Computed values

Q: What does DFT (r2SCAN) give for orthorhombic Co2 Si7 U3 (Cmmm) (non-spin-polarized)?
A: The calculated energy gap is 0.0 eV.

Task: estimate the r2SCAN+DMFT at 600 K with a fixed double counting result for Ca2PtSi2 (C2/m).
Answer: relative DMFT spectral weight of the magnetic ions at the poorer gap edge (taken as 0 for no gap or a gap set by a wide band) 0.00 %

Q: What does r2SCAN+rVV10 give for tetragonal As1 Sc4 Te3 (I4/mmm)?
A: The net magnetic moment μ is 0.0 Bohr magnetons per atom.

Task: estimate the the filling of voids (a learned potential's choice of filling) result for monoclinic Ba2 Bi3 Pa1 (C2/m) (element: N).
Answer: moles of N atoms taken up per mole of host formula units 1

Task: estimate the DFT (r2SCAN) result for the (1 1 2) surface plane of tetragonal Co1 Fe1 Pd6 (P4/mmm).
Answer: surface energy γ 1.5 J m⁻²

Q: What does DFT (r2SCAN) give for Mn5FeCo6 (Cmmm)?
A: The bulk modulus B is 208 GPa.

Q: What does DFT (r2SCAN) give for tetragonal Al1 Sc2 Y1 (P4/mmm)?
A: The crystal density is 3.60 g cm⁻³, the energy relative to the most stable decomposition products is 65 meV per atom, the energy of cohesion is 4.16 eV per atom and the electronic density of states at the Fermi level N(E<sub>F</sub>) is 0.75 per eV per atom.

Task: estimate the DFT (r2SCAN) result for the (1 0 1) surface plane of orthorhombic Ni2 Pb1 Sc2 (Cmmm) (non-spin-polarized).
Answer: surface energy γ 1.2 J m⁻²